[GGA-PBE] orthorhombic InLaO3, [010] axis strained uniaxially by -1.5%: theoretical Eg^dir = 2.759 eV